Computed values

Conduction-band electrons in AgTeSe3 (space group C2/m, No. 12) was studied in r2SCAN+SOC (remark: The undoped crystal's own electrons and holes change the coefficient by 10 μV/K or more up to 10²⁰ per cm³ at 300 K, up to 10²⁰ at 600 K and up to 10²⁰ at 900 K, and the second set's often at heavier doping and lower temperature too. Those values hang on the overlap, and on giving electrons and holes the same relaxation time. r2SCAN can close a real gap. HSE06 gives these bands a gap of 0.16 eV), where its highest power factor over relaxation time (900 K) equals 17 ×10¹⁰ W/(m K² s).
HgCd3S4 (space group Pmn21) was studied in HSE06+SOC, where its undoped Seebeck coefficient (a, 900 K) equals -696 μV/K, its undoped Seebeck coefficient (b, 900 K) equals -693 μV/K and its undoped Seebeck coefficient (c, 900 K) equals -731 μV/K.
N_{O} in strontium hafnate (space group Pnma, No. 62) (Wyckoff position 8d at (0.22, 0.54, 0.72), chemical potential limit that minimizes the defect formation energy) was studied in r2SCAN with HSE06 band edges (remark: further charges may be stable), where its formation energy with Fermi level at valence band top (charge +1) equals 0.40 eV and its formation energy with Fermi level at valence band top (charge 0) equals 2.04 eV.
Within r2SCAN+rVV10 with HSE06 band edges, Gd_{In} in CuAu-I InAlAs2 (in the growth limit that most favours this defect) is found to have a formation energy with Fermi level at valence band top (charge 0) of 1.95 eV.
The 193Ir Mössbauer spectrum of Sc3IrCu2Al3 (space group P-62m, No. 189) was studied in DFT-r2SCAN, where its quadrupole splitting (Ir) equals -2.74 mm/s, its field gradient Vzz (Ir) equals -17.8 ×10²¹ V/m² and its field gradient's asymmetry (Ir) equals 0.00.
Pb_{Bi} in Bi2MgO4 (space group C2/m, No. 12) (in the growth limit that most favours this defect) was studied in r2SCAN with HSE06 band edges, where its formation energy with Fermi level at valence band top (charge +1) equals 0.18 eV.
The 189Os Mössbauer spectrum of K2OsCOBr5 (space group Pnma, No. 62) was studied in r2SCAN+rVV10, where its quadrupole coupling (Os) equals -43.11 mm/s, its field gradient Vzz (Os) equals -60.5 ×10²¹ V/m² and its field gradient's asymmetry (Os) equals 0.06.
Hf6MnGa2 (space group P-62m, No. 189) was studied in r2SCAN+SOC, where its magnetic anisotropy constant equals 0.17 MJ/m³ and its magnetic anisotropy energy equals 0.18 meV per magnetic atom.
GdYAg2O4 (space group P-3m1, No. 164) was studied in r2SCAN+SOC, where its orbital moments (spins along [−0.06 −0.13 1], Gd) equals 0.019 μB and its orbital moments (spins along a, Gd) equals 0.016 μB.
Within r2SCAN+SOC, conduction-band electrons in W3MoTe2Se6 (space group P-6m2, No. 187) (remark: The undoped crystal's own electrons and holes change the coefficient by 10 μV/K or more up to 10¹⁹ per cm³ at 900 K, and the second set's often at heavier doping and lower temperature too. Those values hang on the gap, and on giving electrons and holes the same relaxation time. r2SCAN usually makes a gap too narrow. HSE06 gives these bands a gap of 1.08 eV) is found to have a highest power factor over relaxation time (300 K) of 23 ×10¹⁰ W/(m K² s), a highest power factor over relaxation time (600 K) of 50 ×10¹⁰ W/(m K² s) and a highest power factor over relaxation time (900 K) of 73 ×10¹⁰ W/(m K² s).
Within DFT-r2SCAN, Y8CuGa2 (space group C2/m, No. 12) is found to have a calculated band gap of 0.0 eV.
LaMnGa6 (space group P4/mmm, No. 123) was studied in DFT-r2SCAN, where its elastic constant (C44) equals 9.4 GPa.